Calculated properties

1. m-ZrO$_{2}$, (Si$_{\mathrm{Zr}}$–Ta$_{\mathrm{Zr}}$) defect complex, charge 0, spin 1/2, about C1 symmetry, nucleus: Zr with 7 O at 2.04 to 2.28 Å, 3.47 Å from the atom with the most spin: r²SCAN on HSE06 geometries (remark: hardly checked against measurements for such a metal; this charge is never the stable one; the isotropic part is numerically unsure by about 3 MHz; the isotropic part lacks core polarization; in a test radical the isotropic part was over 25% off the all-electron value) isotropic hyperfine parameter a for zirconium-91 -6.68 MHz
2. HfZrO$_{4}$ in Pc, (La$_{\mathrm{Hf}}$–N$_{\mathrm{O}}$) defect complex, polar orthorhombic phase, Hf and Zr in alternate (001) planes, charge +1, spin 1/2, on the O site with 2 Hf and 2 Zr at a mean 2.19 Å, about C1 symmetry, nucleus: Zr with 7 O at 2.00 to 2.38 Å and 1 N at 2.15 Å, 2.15 Å from the atom with the most spin: r²SCAN on HSE06 geometries (remark: this charge is never the stable one; the isotropic part is numerically unsure by about 3 MHz; the isotropic part lacks core polarization; in a test radical the isotropic part was over 25% off the all-electron value) isotropic hyperfine parameter a for zirconium-91 9.93 MHz